TiSi2 (titanium silicide) (No. 70), zirconium incorporated on the silicon sublattice (Zr_Si), a < b < c | r2SCAN (remark: not checked against measurements) | relative formation energy of Zr (most stable site = 0) under extreme Ti-rich conditions, at which a native defect forms at no energy cost 0.24 eV | relative formation energy of Zr (most stable site = 0) under extreme Si-rich conditions, at which a native defect forms at no energy cost 5.73 eV | E_f − E_f,min for Zr sites at mid-range chemical potentials 2.98 eV
intermetallic Al3Sc (No. 221), zirconium incorporated on the scandium sublattice (Zr_Sc) | RPBE (remark: not checked against measurements) | relative formation energy of Zr (most stable site = 0) under extreme Al-rich conditions, at which a native defect forms at no energy cost 0.00 eV | relative formation energy of Zr (most stable site = 0) under extreme Sc-rich conditions, at which a native defect forms at no energy cost 0.00 eV | E_f − E_f,min for Zr sites at mid-range chemical potentials 0.00 eV
intermetallic NiAl (No. 221), zirconium incorporated on the nickel sublattice (Zr_Ni) | RPBE (remark: not checked against measurements; may not be converged with the cell's size) | relative formation energy of Zr (most stable site = 0) under extreme Ni-rich conditions, at which a native defect forms at no energy cost 2.61 eV | relative formation energy of Zr (most stable site = 0) under extreme Al-rich conditions, at which a native defect forms at no energy cost 0.80 eV | E_f − E_f,min for Zr sites at mid-range chemical potentials 1.70 eV
CoSi2 (cobalt silicide) (No. 225), substitutional Zr (Zr_Co) in the off-centre configuration | r2SCAN (remark: not checked against measurements) | relative formation energy of Zr (most stable site = 0) under extreme Co-rich conditions, at which a native defect forms at no energy cost 1.79 eV | relative formation energy of Zr (most stable site = 0) under extreme Si-rich conditions, at which a native defect forms at no energy cost 0.65 eV | E_f − E_f,min for Zr sites at mid-range chemical potentials 1.12 eV